DFT results

Task: estimate the r²SCAN result for tetragonal Pd₅SiBi (space group P4/mmm).
Answer: product of resistivity and electron mean free path along the least favourable axis 17.2 ×10⁻¹⁶ Ω m²

Q: What does r2SCAN+rVV10 give for rhombohedral Bi₃Sn (space group R3̄m)?
A: The product of resistivity and electron mean free path along the least favourable axis is 24.7 ×10⁻¹⁶ Ω m².

Task: estimate the r²SCAN result for tetragonal Rh₂TaCa (space group P4/mmm).
Answer: product of resistivity and electron mean free path along the least favourable axis 13.5 ×10⁻¹⁶ Ω m²

Task: estimate the r²SCAN result for tetragonal AuV₂Ti (space group P4₂/mmc).
Answer: product of resistivity and electron mean free path along the least favourable axis 20.7 ×10⁻¹⁶ Ω m²

Task: estimate the r²SCAN result for monoclinic Mo₂Ti₄C₃Sb₃ (space group C2/c).
Answer: product of resistivity and electron mean free path along the least favourable axis 24.3 ×10⁻¹⁶ Ω m²

Q: What does r²SCAN give for rhombohedral Y₈P₄Se₃S (space group R3̄m)?
A: The product of resistivity and electron mean free path along the least favourable axis is 26.1 ×10⁻¹⁶ Ω m².

Task: estimate the r²SCAN result for orthorhombic Ga₃Co (space group Cmcm).
Answer: product of resistivity and electron mean free path along the least favourable axis 54.5 ×10⁻¹⁶ Ω m²

Task: estimate the r²SCAN result for Sc4AuAl3 (space group P4/mmm).
Answer: product of resistivity and electron mean free path along the least favourable axis 33.5 ×10⁻¹⁶ Ω m²

Task: estimate the r²SCAN result for orthorhombic Sn₃Nb₁₂Ge (space group Pmmm).
Answer: product of resistivity and electron mean free path along the least favourable axis 13.8 ×10⁻¹⁶ Ω m²

Q: What does r²SCAN give for tetragonal InNi₉Sb₂ (space group P4/mmm)?
A: The product of resistivity and electron mean free path along the least favourable axis is 34.8 ×10⁻¹⁶ Ω m².

Q: What does r²SCAN give for YTa2Ga4 (space group I4/mmm)?
A: The product of resistivity and electron mean free path along the least favourable axis is 21.7 ×10⁻¹⁶ Ω m².

Q: What does r²SCAN give for orthorhombic LaCaSi (space group Pnma)?
A: The product of resistivity and electron mean free path along the least favourable axis is 175 ×10⁻¹⁶ Ω m² and the spin polarisation of the current is 47 %.